Formula	System	Method	Remark	Result
loss of one Cl atom from adsorbed Ti(CH3)Cl3 to the surface, forming Ti(CH3)Cl2* and Cl*, on Si-terminated TiSi2 (C54) (111)	-	harmonic transition-state theory on RPBE//rev-vdW-DF2	a pose that displaces a surface atom is lower	log10 of the backward rate constant in s⁻¹ (300 °C, per site at unit coverages) 9.5
the reaction SiHF3* → SiHF2* + F* on Ir(211)	-	harmonic transition-state theory on RPBE//rev-vdW-DF2	it probably has a faster way to split; DFT didn't follow the whole path	log10 of the backward rate constant in s⁻¹ (300 °C, per site at unit coverages) 5.1; log10 of the reaction probability per collision from the gas (300 °C) -13.3
formation of SiCl* and Cl* from SiCl2* on the Co/Si-terminated CoSi(100) slab with O preadsorbed at an areal density of 10.2 nm⁻²	surface cell area 1.17 nm²	harmonic transition-state theory on r2SCAN+rVV10//rev-vdW-DF2	the same calculation in rev-vdW-DF2 missed its lab check on clean surfaces' barriers; the surface itself rearranges; the energy of spin polarization is rev-vdW-DF2's; the layer rearranges into a lower form than its reference; an adsorbed state may be short-lived; the layer has a lower arrangement that the search missed; the saddle has no imaginary mode on a rigid slab; may include a further rebuilding of the surface; the slab's lower magnetic state isn't used; may be too fast, as any rise to the separated fragments isn't counted	log10 of the backward rate constant in s⁻¹ (300 °C, per site at unit coverages) 4.4
reaction H2* → 2 H* on Ru(0001) precovered with 1.3 cymene per nm²	1.59 nm² cell, cymene: p-cymene	harmonic transition-state theory on r2SCAN+rVV10//rev-vdW-DF2	the same calculation in rev-vdW-DF2 missed its lab check on clean surfaces' barriers	log10 of the backward rate constant in s⁻¹ (300 °C, per site at unit coverages) 6.2; log10 of the reaction probability per collision from the gas (300 °C, if the layer doesn't block it) 0.0
reaction Rh(MeCp)(chd)* + O* → Rh(cyclo[C(CH2)CHCHCHCH])(chd)* + OH* on Rh(211)	chd: 1,3-cyclohexadiene	harmonic transition-state theory on rev-vdW-DF2	this method missed its lab check on barriers; a bond is so stretched that an adsorbate may be little more than its pieces	log10 of the backward rate constant in s⁻¹ (300 °C, per site at unit coverages) -9.1
the reaction SiHF2* → SiHF* + F* on Si-terminated hexagonal MoSi2(10-11)	-	harmonic transition-state theory on optB88-vdW//rev-vdW-DF2	the same calculation in rev-vdW-DF2 missed its lab check on barriers	log10 of the backward rate constant in s⁻¹ (300 °C, per site at unit coverages) 10.3
loss of one H atom from adsorbed SiH(CH3)3 to the Mo(110) surface, leaving Si(CH3)3* and H*	-	harmonic transition-state theory on RPBE//rev-vdW-DF2	the path may rise further; it probably has a faster way to split; only an estimate, as no saddle converged	log10 of the backward rate constant in s⁻¹ (300 °C, per site at unit coverages) 0.3; log10 of the reaction probability per collision from the gas (300 °C) -10.9
dissociation of adsorbed NbI2 into NbI* and I* on Si-terminated NbSi2(10-12)	-	harmonic transition-state theory on r2SCAN+rVV10//rev-vdW-DF2	the same calculation in rev-vdW-DF2 missed its lab check on barriers	log10 of the backward rate constant in s⁻¹ (300 °C, per site at unit coverages) 9.7
surface reaction Si3H8(ads) + Cl(ads) → SiH3SiH2SiH2(ads) + HCl(ads) on Si-terminated IrSi(011) (lattice parameters b < a < c)	-	harmonic transition-state theory on r2SCAN+rVV10//rev-vdW-DF2	the same calculation in rev-vdW-DF2 missed its lab check on barriers; an adsorbate has partly split; only an estimate, as no saddle converged; further bonds break past the saddle	log10 of the backward rate constant in s⁻¹ (300 °C, per site at unit coverages) 4.3
AlH2I_ad → AlH2_ad + I_ad on Al-terminated γ-TiAl (110)	-	harmonic transition-state theory on RPBE//rev-vdW-DF2	-	log10 of the backward rate constant in s⁻¹ (300 °C, per site at unit coverages) 11.7; log10 of the reaction probability per collision from the gas (300 °C) 0.0
reaction Al(CH3CH(CH2)CH3)(hfac)* → Al(CH3CH(CH2)CH3)* + hfac* on Al-terminated θ-CuAl2(001)	hfac: hexafluoroacetylacetonate	harmonic transition-state theory on rev-vdW-DF2	this method missed its lab check on barriers; the surface itself rearranges; the barrier may be too low, as DFT didn't follow the whole path	log10 of the backward rate constant in s⁻¹ (300 °C, per site at unit coverages) 5.6
the reaction Mo(C6H6)(NH3)* → Mo(C6H6)(NH2)* + H* on Mo/N-terminated β-Mo2N(001)	-	harmonic transition-state theory on RPBE//rev-vdW-DF2	-	log10 of the backward rate constant in s⁻¹ (300 °C, per site at unit coverages) -5.2
the reaction SiBrCl3* → SiBrCl2* + Cl* on Si-terminated Mo5Si3(110)	-	harmonic transition-state theory on RPBE//rev-vdW-DF2	-	log10 of the backward rate constant in s⁻¹ (300 °C, per site at unit coverages) -2.2; log10 of the reaction probability per collision from the gas (300 °C) -13.8
the reaction CHNH* → HCN* + H* on Si-terminated tetragonal WSi2(112)	-	harmonic transition-state theory on r2SCAN+rVV10//rev-vdW-DF2	the same calculation in rev-vdW-DF2 missed its lab check on barriers; the surface itself rearranges	log10 of the backward rate constant in s⁻¹ (300 °C, per site at unit coverages) 0.7
dissociation of adsorbed Al(CH3)2BrCl into Al(CH3)2Cl* and Br* on Al-terminated Al3Ti(110)	-	harmonic transition-state theory on r2SCAN+rVV10//rev-vdW-DF2	the same calculation in rev-vdW-DF2 missed its lab check on barriers; an adsorbate has partly split	log10 of the backward rate constant in s⁻¹ (300 °C, per site at unit coverages) 8.0
Al(CH3)2Cl* dissociation to Al(CH3)2* + Cl* on the CoAl(110) surface exposing both Al and Co	-	harmonic transition-state theory on rev-vdW-DF2	this method missed its lab check on barriers; it probably has a faster way to split; no saddle was found on the path	log10 of the backward rate constant in s⁻¹ (300 °C, per site at unit coverages) 10.8; log10 of the reaction probability per collision from the gas (300 °C) 0.0
loss of one O atom from adsorbed WO2Br2 to the W(110) surface, leaving WOBr2* and O*	-	harmonic transition-state theory on r2SCAN+rVV10//rev-vdW-DF2	the same calculation in rev-vdW-DF2 missed its lab check on barriers; the barrier may be far too high, as the path may not begin at the reactant's lowest pose; no saddle, as the path falls straight to the products; further bonds break past the saddle	log10 of the backward rate constant in s⁻¹ (300 °C, per site at unit coverages) 5.7; log10 of the reaction probability per collision from the gas (300 °C) 0.0
NH2* + O* -> NH* + OH* step on the Si-terminated Mo3Si(110) slab	-	harmonic transition-state theory on RPBE//rev-vdW-DF2	-	log10 of the backward rate constant in s⁻¹ (300 °C, per site at unit coverages) 8.5
dissociation of adsorbed SiH3OCH3 into SiH2OCH3* and H* on Si-terminated TaSi2(10-12)	-	harmonic transition-state theory on optB88-vdW//rev-vdW-DF2	the same calculation in rev-vdW-DF2 missed its lab check on barriers; the surface itself rearranges	log10 of the backward rate constant in s⁻¹ (300 °C, per site at unit coverages) 7.2
dissociation of adsorbed CH3C(O)CHCCH2 into adsorbed CH3CCHCCH2 and an adsorbed O atom on Si-terminated PtSi(011) (axes b < a < c)	-	harmonic transition-state theory on r2SCAN+rVV10//rev-vdW-DF2	the same calculation in rev-vdW-DF2 missed its lab check on barriers; the surface itself rearranges	log10 of the backward rate constant in s⁻¹ (300 °C, per site at unit coverages) -1.8
dissociation step *SiI2CH2CHCH2 → *CH2CHCH2 + *SiI2 on the (111) facet of NiSi terminated by both Ni and Si	-	harmonic transition-state theory on RPBE//rev-vdW-DF2	the surface itself rearranges; a bond is so stretched that an adsorbate may be little more than its pieces; no saddle was found on the path	log10 of the backward rate constant in s⁻¹ (300 °C, per site at unit coverages) -2.8